Compound	Space group	Case	Theory	Result
Ga3Al2P4Sb	Cm	-	r2SCAN	mean atomic volume 22 Å³ per atom
wurtzite BP	P63mc	(10-10) surface, 11.0 Å film	PBEsol	surface energy σ 1.7 J m⁻²
Zn2SnAs3	Cc	(010)-oriented surface, 18.3 Å film	HSE06	density of states within about 0.2 eV of the Fermi energy 0.374 states/eV per atom
Nb4Mn4Ru4AlGa3	P-43m	-	PBEsol+DMFT	max. long-lived d moment (PM state) 1.184 μ_B; largest instantaneous d-electron local moment 2.223 μ_B; quasi-particle mass in units of the bare band mass 1.914
PdSnSe2	R-3m	-	PBEsol+DMFT	max. long-lived d moment (PM state) 0.114 μ_B; largest instantaneous d-electron local moment 0.849 μ_B; quasi-particle mass in units of the bare band mass 1.131
Mg3Y3CuZnAl	P-6	neutral yttrium vacancy defect (Vac(Y)), 27-atom cell	HSEsol	density of states within about 0.4 eV of the Fermi energy 0.590 states/eV per atom
Nb2GaC	R-3m	cadmium-on-gallium substitution (Cd(Ga)), 1 in 7	HSE06	density of states within about 0.4 eV of the Fermi energy 0.345 states/eV per atom
Fe6PtPdNi2	P4mm	-	WC	density of states within about 0.4 eV of the Fermi energy 0.956 states/eV per atom; spin polarization near the Fermi level -40.45 %; maximum local spin moment 2.775 μ_B